Calculated properties

| formula | space group | case | functional | remark | result |
|---|---|---|---|---|---|
| RhBa₂ | P3̄m1, trigonal | neutral v_{Rh} defect (site 2 of 2), 36-atom cell | WC | - | near-Fermi-level density of states (DOS, window half-width ≈ 0.4 eV) 0.608 states/eV per atom |
| Fe₈Mo₃Sc | P3m1, trigonal | neutral v_{Mo} defect (next to 12 Fe and 4 Mo), 36-atom cell | r2SCAN+rVV10 | doubtful | near-Fermi-level density of states (DOS, window half-width ≈ 0.4 eV) 0.807 states/eV per atom; spin polarization near the Fermi level 10.30 %; total magnetization of the cell 51.86 μB; maximum site-projected spin moment 2.621 μB |
| Zr8CN7 | P4/mmm | neutral O interstitial, 32-atom cell | HSEsol | - | near-Fermi-level density of states (DOS, window half-width ≈ 0.4 eV) 0.221 states/eV per atom |
| TaZrHf₃S₁₀ | P3m1, trigonal | - | mTASK | - | near-Fermi-level density of states (DOS, window half-width ≈ 0.4 eV) 0.156 states/eV per atom |
| Hf₄SiC₂ | P2₁/m, monoclinic | - | rev-vdW-DF2 | - | near-Fermi-level density of states (DOS, window half-width ≈ 0.4 eV) 0.412 states/eV per atom |
| Ag₃Pd₂Pt | P3̄m1, trigonal | Cu_{Pd} defect (next to 6 Ag and 6 Pd), 8.33% Cu | r2SCAN+SOC | doubtful | near-Fermi-level density of states (DOS, window half-width ≈ 0.4 eV) 0.585 states/eV per atom |
| TiWCo4 | P-6m2 | - | r²SCAN | - | near-Fermi-level density of states (DOS, window half-width ≈ 0.4 eV) 1.121 states/eV per atom; spin polarization near the Fermi level -28.09 %; maximum site-projected spin moment 1.765 μB |
| SnGaAg₂Sr | I4mm, tetragonal | - | r²SCAN | - | near-Fermi-level density of states (DOS, window half-width ≈ 0.4 eV) 0.407 states/eV per atom |